Calculated properties

interface between Pb (111) and YF3 (010) (β-YF3 structure) / r2SCAN+rVV10 with HSE06 band edges / electron barrier 3.41 eV
P63/mmc Cd(10-10) on I-42m Cu2CdGeSe4(001) / r2SCAN+rVV10 with HSE06 band edges (remark: this method failed a lab check: a barrier's change between two metals on one substrate) / electron barrier -0.04 eV / hole barrier 0.87 eV
IrSn2 on AlN(0001) / r2SCAN with HSE06 band edges (remark: this method failed its lab check) / electron barrier 2.53 eV / hole barrier 3.08 eV
Ni3Ge contact to AlGaAs2 (001) / r2SCAN with HSE06 band edges (remark: this method failed its lab check) / electron barrier 0.82 eV / hole barrier 0.92 eV